DFT results

According to DFT (r2SCAN), Ti4CuO2 [Cmcm] has a formation energy from the elements of -1.66 eV per atom.

According to DFT (r2SCAN), Nb6VFe [I4/mmm] has a logarithmic derivative of the magnetic moment with respect to volume of 3.67 and a bulk modulus of 163 GPa.

At the DFT (r2SCAN) level, WCr2B4 [Immm] shows a real permittivity ε′ at 633 nm of -3.7 and an absorptive part ε2 of the complex permittivity for 633 nm light of 24.

At the r2SCAN+rVV10 level, C32H20Cl4Cu2N2O8 [C2/m] shows an elastic stiffness constant C44 of 1.6 GPa, an elastic stiffness constant C55 of 7.7 GPa, an elastic stiffness constant C66 of 4.2 GPa, an elastic stiffness constant C15 of 3.1 GPa, an elastic stiffness constant C25 of -1.9 GPa and an elastic stiffness constant C35 of -10.0 GPa.

According to r2SCAN+rVV10, Cs3TaS4 [Pnma] has a first-order pressure coefficient of the electronic gap of -9.0 meV/GPa, a theoretical volumetric deformation potential of the energy gap of 0.17 eV, a theoretical direct-gap volume deformation potential aV of 0.11 eV and a bulk modulus of 18.7 GPa.

At the DFT (r2SCAN) level, CaRhPt [Imma] shows an average Bader volume per Ca atom of 12.7 Å3, an average Bader volume per Rh atom of 19.6 Å3 and an average Bader volume per Pt atom of 21.9 Å3.

At the DFT (r2SCAN) level, Na4SrCl6 [Cmcm] shows a formation energy relative to the convex hull of 15 meV/atom, a cohesive energy of 3.55 eV per atom and a volumetric mass density of 2.50 g/cm3.

According to DFT (r2SCAN), Ti3Al5 [I4/mmm] has a mean net atomic charge of Ti from Bader analysis of 0.80 e and a mean net atomic charge of Al from Bader analysis of -0.48 e.

According to DFT (r2SCAN), BaPd2Ga2 [I4/mmm] has an electronic density of states at the Fermi level N(EF) of 0.52 per eV per atom.

According to DFT (r2SCAN), Y2Cu5Ga3 [Ibam] has a reflectance at a wavelength of 450 nm of 39 %, a reflectance at a wavelength of 550 nm of 64 %, a reflectance at a wavelength of 633 nm of 76 % and a reflectance at a wavelength of 650 nm of 77 %.

According to DFT (r2SCAN), MgPd9Sb2 [P4/mmm] has an average volume per atom of 15.9 Å3/atom.

At the r2SCAN shifted to the HSE06 gap level, CaHf(SO4)3 [R3c] shows a static refractive index n(0) of 1.56, a high-frequency dielectric constant ε∞ of 2.42, a refractive index n (λ = 589 nm) of 1.57, an optical birefringence (λ → ∞) of 0.001, an optical anisotropy Δn (589 nm) of 0.001 and a reciprocal dispersive power of 60.